First-principles data

Calculations on trigonal ScZr2CN2 in P3m1 with DFT (LDA) yield a N(E) within ~0.4 eV of EF of 0.198 states/eV per atom.
With DFT (PBEsol), we obtain for the point defect Bi_Si (next to 3 Mo, 5 Si and 2 W) in monoclinic ordered W0.5Mo0.5Si2 in P21/m (x_Bi = 6.25%) a N(E) within ~0.4 eV of EF of 0.179 states/eV per atom.
Calculations on orthorhombic CuZnO2 in Pmma with DFT (PBEsol) yield a N(E) within ~0.4 eV of EF of 0.330 states/eV per atom.
Calculations on the point defect Nb_V in tetragonal V2CoNiSi2 in P-4m2 (1 of 8 replaced) with DFT (PBE) (remark: doubtful) yield a N(E) within ~0.4 eV of EF of 0.699 states/eV per atom and a spin polarization P close to the Fermi level of 43.55 %.
Calculations on the point defect H_i^{×} in hexagonal ZrN (zirconium nitride) in P63/mmc (supercell of 36 atoms) with DFT (LDA) yield a N(E) within ~0.4 eV of EF of 0.258 states/eV per atom.
Calculations on monoclinic MgZn2Si2GeP6 in Cm with DFT (r2SCAN) (remark: doubtful: the average over energy may be far from the value at the Fermi level itself, and can even change the other way) yield a N(E) within ~0.4 eV of EF of 0.172 states/eV per atom.
With DFT (r2SCAN), we obtain for tetragonal Ni4AgCuSb2 in P4/mmm a N(E) within ~0.4 eV of EF of 0.501 states/eV per atom.
With DFT (PBE), we obtain for a neutral H interstitial in Fe2O3 in R-3c (40-atom cell) a N(E) within ~0.4 eV of EF of 0.711 states/eV per atom, a spin polarization P close to the Fermi level of -77.25 %, a M_tot per cell of 15 μB and a largest local magnetic moment (spin contribution) of 0.881 μB.
With DFT (PBE), we obtain for the point defect Bi_Ge (next to 1 Si and 3 Sn) in trigonal SnSi2Ge3 in P3m1 (1 of 12 replaced) (remark: doubtful) a N(E) within ~0.4 eV of EF of 0.180 states/eV per atom.
With DFT (PBEsol), we obtain for orthorhombic WMoIrCo5 in Amm2 a N(E) within ~0.4 eV of EF of 0.864 states/eV per atom, a spin polarization P close to the Fermi level of -1.00 % and a largest local magnetic moment (spin contribution) of 0.514 μB.
Calculations on the point defect Va_Zn^{×} in orthorhombic NiCuZn2 in Pmmm (supercell of 32 atoms) with DFT (PBEsol) yield a N(E) within ~0.4 eV of EF of 0.385 states/eV per atom.
With DFT (PBE), we obtain for the point defect Pb_Sb in rhombohedral Pt2Bi3Sb in R-3 (1 of 4 replaced) a N(E) within ~0.4 eV of EF of 0.375 states/eV per atom.
Calculations on the point defect Fe_Ni (site 1 of 2) in tetragonal PtNi3Si8 in P4/mmm (1 of 6 replaced) with BLYP yield a N(E) within ~0.4 eV of EF of 0.249 states/eV per atom.
Calculations on the point defect Va_Zr^{×} (15-fold site) in monoclinic Zr6P2O in C2/m (supercell of 27 atoms) with DFT (PBEsol) yield a N(E) within ~0.4 eV of EF of 0.642 states/eV per atom.
Calculations on the point defect Va_S^{×} in hexagonal ZrSSe in P-6m2 (supercell of 24 atoms) with DFT (LDA) yield a N(E) within ~0.4 eV of EF of 0.310 states/eV per atom.
Calculations on rhombohedral TaNb3C3 in R3m with DFT (PBE) yield a N(E) within ~0.4 eV of EF of 0.382 states/eV per atom.
Calculations on CuInSnO4 in Imma with DFT (PBEsol) yield a N(E) within ~0.4 eV of EF of 0.233 states/eV per atom and a largest local magnetic moment (spin contribution) of 0.004 μB.
Calculations on the point defect Va_Cd^{×} in rock-salt cadmium oxide (supercell of 32 atoms) with DFT (PBE) (remark: doubtful: the average over energy may be far from the value at the Fermi level itself, and can even change the other way) yield a N(E) within ~0.4 eV of EF of 0.337 states/eV per atom.
With DFT (r2SCAN), we obtain for the point defect Ge_In in tetragonal InBi (indium bismuthide) in P4/nmm (x_Ge = 25%) a N(E) within ~0.4 eV of EF of 0.335 states/eV per atom.
Calculations on the point defect Va_Pt^{×} in cubic PtHg4 in Im-3m (supercell of 25 atoms) with DFT (PBE) yield a N(E) within ~0.4 eV of EF of 0.339 states/eV per atom.
Calculations on the point defect Va_Nb^{×} in cubic NbCu2 in Fd-3m (supercell of 24 atoms) with DFT (PBEsol) (remark: doubtful) yield a N(E) within ~0.4 eV of EF of 1.097 states/eV per atom.
Calculations on Pt2CoNiCu4Al8 in Fmm2 with PW91 yield a N(E) within ~0.4 eV of EF of 0.304 states/eV per atom.
Calculations on the point defect Va_C^{×} (next to 6 Ta) in trigonal ZrTa2C3 in P-3m1 (supercell of 24 atoms) with DFT (PBEsol) yield a N(E) within ~0.4 eV of EF of 0.300 states/eV per atom.
With DFT (PBEsol), we obtain for AgSe3 in Im-3m (remark: doubtful) a N(E) within ~0.4 eV of EF of 0.461 states/eV per atom.
Calculations on the point defect Va_Ti^{×} (next to 6 N) in trigonal Ti2NbCN2 in P3m1 (supercell of 24 atoms) with DFT (PBEsol) yield a N(E) within ~0.4 eV of EF of 0.331 states/eV per atom.
Calculations on rhombohedral ordered Hf0.5Zr0.5C in R-3m with DFT (PBEsol) yield a N(E) within ~0.4 eV of EF of 0.141 states/eV per atom.
With DFT (PBEsol), we obtain for Y substituting for Ba (next to 6 Al, 7 Ba, 2 Bi and 1 In) in Ba10InAl10Bi in Pmm2 (5% Y) a N(E) within ~0.4 eV of EF of 0.550 states/eV per atom.
Calculations on Hf2CSn MAX phase in P63/mmc with DFT (r2SCAN) yield a N(E) within ~0.4 eV of EF of 0.334 states/eV per atom.
With DFT (PBEsol), we obtain for the point defect O_i^{×} in tetragonal Zr2CO in P4/mmm (supercell of 32 atoms) a N(E) within ~0.4 eV of EF of 0.314 states/eV per atom.
Calculations on the point defect Va_C^{×} in orthorhombic Hf4CN3 in Cmmm (supercell of 32 atoms) with DFT (r2SCAN) yield a N(E) within ~0.4 eV of EF of 0.271 states/eV per atom.
Calculations on the point defect O_C in trigonal Mo3CrCN3 in P3m1 (1 of 4 replaced) with DFT (LDA) yield a N(E) within ~0.4 eV of EF of 0.506 states/eV per atom.
Calculations on hexagonal BeTiB in P-6m2 with DFT (r2SCAN) yield a N(E) within ~0.4 eV of EF of 0.397 states/eV per atom.